{"formula": "diffusion of the pair of substitutional Cu and a vacancy on Si sites along the Σ11 (113)[1-10] symmetric tilt grain boundary in fluorite CoSi2", "xc": "r²SCAN", "remark": "not checked against measurements; a lower path may exist", "activation energy for migration along [33-2] [eV]": 2.46}
{"formula": "MoC (molybdenum monocarbide)", "sg": "P-6m2, No. 187", "case": "Zr diffusion by exchange with a vacancy, occupying the Mo lattice site, associated with a missing Mo atom", "xc": "r²SCAN", "remark": "not checked against measurements; activation energies built on it missed their lab check", "barrier to migration parallel to the (001) plane [eV]": 3.02, "upper bound on the migration barrier for three-dimensional diffusion [eV]": 3.08, "E_saddle,max (solute hops) − E_min (solute–vacancy pair) [eV]": 1.51}
{"formula": "WSi2 (tungsten disilicide)", "sg": "I4/mmm, No. 139", "case": "Pd diffusion by exchange with a vacancy, occupying the Si lattice site, associated with a missing Si atom", "xc": "optB86b-vdW on r2SCAN geometries", "remark": "not checked against measurements; activation energies built on it missed their lab check", "barrier to migration parallel to the (001) plane [eV]": 0.45, "upper bound on the migration barrier for three-dimensional diffusion [eV]": 2.11, "E_saddle,max (solute hops) − E_min (solute–vacancy pair) [eV]": 0.20}
{"formula": "Ti2CN", "sg": "I4_1/amd, No. 141", "case": "Pt diffusion by exchange with a vacancy, alloy with ordered site occupancy, diffusing atom at a Ti lattice site, forming a pair with a missing Ti atom", "xc": "r²SCAN", "remark": "not checked against measurements; activation energies built on it missed their lab check", "migration energy for three-dimensional diffusion [eV]": 3.72, "E_saddle,max (solute hops) − E_min (solute–vacancy pair) [eV]": 1.77}